Simulation summary

crystal & symmetry & method & result \\
\hline
Pu₂MgBr₆ & C2/m & r2SCAN+rVV10 & m_e* along b 4.5 mₑ; electron effective mass m_e* at 26° to [101] 6.3 mₑ \\
C₁₈H₂₈FeN₁₄O₂Se₂ & P1̄ & r2SCAN+rVV10 & electron effective mass at 18° from the c axis 4.6 mₑ; electron effective mass m_e* at 20° to [11̄1̄] 15 mₑ; electron effective mass m_e* at 10° to [110] 20 mₑ \\
UCdPb₂O₈ & Cmmm & DFT-r2SCAN & electron effective mass along the c axis 0.78 mₑ; m_e*[100] 3.0 mₑ; m_e* along b 5.1 mₑ \\
NaTaO3 & Cmcm & DFT-r2SCAN & electron effective mass along the c axis 0.34 mₑ; m_e* along b 0.34 mₑ; m_e*[100] 9.1 mₑ \\
Y₂Ba₉Si₆O₂₄ & R3̄ & DFT-r2SCAN & electron effective mass in the ab plane 0.56 mₑ; electron effective mass along the c axis 0.57 mₑ \\
MnSrGe & P4/nmm & DFT-r2SCAN & electron effective mass in the ab plane 0.34 mₑ; electron effective mass along the c axis 1.8 mₑ \\
PuLi₅Se₄ & Immm & DFT-r2SCAN & m_e* along b 3.9 mₑ; m_e*[100] 10 mₑ \\
C₁₂H₁₅N₅O₃ & P1̄ & r2SCAN+rVV10 & effective mass of electrons at an angle of 19° to the crystallographic b axis 2.5 mₑ; electron effective mass in a direction tilted 27 degrees from the a axis 12 mₑ \\
MnHgTl₂Cl₆ & C2/m & r2SCAN+U+rVV10 & m_e* along b 0.56 mₑ; electron effective mass at 6° from the normal to the bc plane 0.58 mₑ; electron effective mass at 6° from the c axis 0.74 mₑ \\
Pu₂Na₂KO₇ & Cmcm & DFT-r2SCAN & m_e*[100] 2.3 mₑ; m_e* along b 4.3 mₑ; electron effective mass along the c axis 14 mₑ \\
FeC6N2H4Br2 & Pmc21 & r2SCAN+rVV10 & electron effective mass along the c axis 2.3 mₑ; m_e*[100] 3.6 mₑ; m_e* along b 11 mₑ \\
ScHoK₂S₄ & P2/m & DFT-r2SCAN & m_e* along b 0.60 mₑ; electron effective mass in a direction tilted 2 degrees from the a axis 0.78 mₑ; electron m* at 2° relative to the a–b plane normal 1.1 mₑ \\
Be₄AgSbO₇ & P6₃mc & DFT-r2SCAN & electron effective mass in the ab plane 0.38 mₑ; electron effective mass along the c axis 0.43 mₑ \\
C₅HN₇ & P2₁/c & r2SCAN+rVV10 & electron effective mass m_e* at 15° to [101] 1.2 mₑ; electron effective mass m_e* at 2° to [101̄] 6.4 mₑ; m_e* along b 9.1 mₑ \\
Fe2PdI8 & C2/m & r2SCAN+U+rVV10 & electron m* at 40° relative to the a–b plane normal 4.1 mₑ; m_e* along b 9.7 mₑ \\
NbPOCl₈ & Pnma & r2SCAN+rVV10 & m_e*[100] 20 mₑ; m_e* along b 39 mₑ; electron effective mass along the c axis 46 mₑ \\
Ac₄N₂Te₂S & C2/m & r2SCAN+rVV10 & m_e* along b 0.35 mₑ; electron effective mass at 3° from the c axis 0.94 mₑ; electron effective mass at 3° from the normal to the bc plane 11 mₑ \\
NbCo₃O₈ & P1 & r2SCAN+U & electron effective mass in a direction tilted 4 degrees from the a axis 3.9 mₑ; electron effective mass at 3° from the normal to the ac plane 10 mₑ \\
AgAlSiO4 & R3c & DFT-r2SCAN & electron effective mass in the ab plane 0.68 mₑ; electron effective mass along the c axis 0.56 mₑ \\
NaYIn4S8 & R3m & DFT-r2SCAN & electron effective mass in the ab plane 0.18 mₑ; electron effective mass along the c axis 0.14 mₑ \\
GaNaSiF₆ & P312 & DFT-r2SCAN & electron effective mass in the ab plane 1.1 mₑ; electron effective mass along the c axis 1.3 mₑ \\
PrDyO2(OH)2 & Pm & DFT-r2SCAN & m_e* along b 0.47 mₑ; electron effective mass in a direction tilted 8 degrees from the a axis 0.58 mₑ; electron m* at 8° relative to the a–b plane normal 0.59 mₑ \\
HgPF₆Cl & C2 & r2SCAN+rVV10 & electron effective mass along the c axis 0.20 mₑ; m_e* along b 1.2 mₑ; effective electron mass along a* 1.7 mₑ \\
PdCoCa₂O₅ & Cmc2₁ & r2SCAN+U & m_e*[100] 0.49 mₑ; electron effective mass along the c axis 0.72 mₑ \\